Ag2ScAlO4 in P-3m1 | DFT-r2SCAN | C<sub>13</sub> 79.86 GPa | C<sub>33</sub> 428.5 GPa | C<sub>44</sub> 13.37 GPa | Voigt-Reuss-Hill Poisson ratio ν<sub>VRH</sub> 0.361
Co<sub>2</sub>Pt<sub>5</sub>NiSi<sub>8</sub> in Cm, No. 8, -1% [100] uniaxial strain | MACE-MPA-0 (machine-learned potential) | cell volume per atom 14 Å^3/atom
InScNP in P3m1, No. 156, +0.75% biaxial strain parallel to (0001) | DFT-PBE | cell volume per atom 20 Å^3/atom
GaB2N2P in P3m1 | DFT-r2SCAN | computed VBM–CBM gap 1.0 eV
CsCl-type RbI in Pm-3m, at 1 GPa | DFT-PBEsol | bulk modulus 19 GPa [experiment: RbI (CsCl structure, Pm-3m): bulk modulus = 10.1 GPa (high-pressure phase, equation-of-state fit extrapolated to zero pressure, high-pressure X-ray diffraction)]
LiBr, sheet, +1.6% biaxial strain in its plane | PET-OMat-S (machine-learned potential) | lowest ω<sub>opt</sub>(Γ) (< 0 if imaginary) 62.85 1/cm
ZrSi<sub>2</sub>N<sub>4</sub> in Pm, No. 6, in the unit cell of GeSi<sub>2</sub>N<sub>4</sub> | DFT-PBEsol | nearest-neighbor distance averaged over all atoms 1.777 Å | mean Zr-site bond distance (CN = 4) 2.032 Å
B<sub>3</sub>InP<sub>4</sub> in P-4m2, No. 115 | DFT-PBEsol | lowest ω<sub>opt</sub>(Γ) (< 0 if imaginary) 67.72 1/cm
ordered ZrSi<sub>0.5</sub>Ge<sub>0.5</sub> in Pmn2<sub>1</sub>, No. 31, -1% biaxial strain parallel to (001) | PET-OMat-S (machine-learned potential) | cell volume per atom 18 Å^3/atom
TiCo<sub>3</sub> in I4/mmm, No. 139 | DFT-PBE | electronic density of states near the Fermi level (within about 0.2 eV) 1.264 states/eV per atom | Fermi velocity averaged over the Fermi surface 2.202 10⁵ m/s | spin polarisation in the vicinity of the Fermi level -67.92 % | largest local spin magnetic moment μ<sub>spin</sub> 1.221 μ_B
B2 MgSc in Pm-3m, +1.6% uniaxial strain along [110] | MS2 | electronic density of states near the Fermi level (within about 0.2 eV) 1.060 states/eV per atom | Fermi velocity averaged over the Fermi surface 3.610 10⁵ m/s
P<sub>2</sub>WO<sub>8</sub> in Pnnm, No. 58 | HSE06@PBE | computed minimum direct band gap 3.501 eV
trisodium arsenide in P6<sub>3</sub>/mmc, No. 194 | optB86b-vdW | lowest ω<sub>opt</sub>(Γ) (< 0 if imaginary) 57.78 1/cm
wurtzite indium monoantimonide | DFT-PBE | bulk modulus 36 GPa [experiment: InSb (F-43m): bulk modulus = 46.7 GPa]
FeIr<sub>2</sub>Ni in P-6m2, No. 187 | PET-OMat-S (machine-learned potential) | C<sub>44</sub> 87.43 GPa | Voigt-Reuss-Hill Poisson ratio ν<sub>VRH</sub> 0.314 | isotropic aggregate V<sub>P</sub> 5.243 km/s | polycrystalline shear wave velocity 2.732 km/s | elastic Debye temperature θ<sub>D</sub> 389.2 K
Pb2HfZrO6 in P4mm, -1% biaxial strain in the (100) plane | DFT-PBEsol | cell length c 16.71 Å | theoretical density 9.211 g/cm3 | nearest-neighbor distance averaged over all atoms 2.128 Å | d<sub>min</sub>(Pb–first shell) 2.543 Å | d<sub>max</sub> from Pb to its first coordination shell 2.558 Å | perpendicular strain ε<sub>⊥</sub> along the (100) normal 0.645 %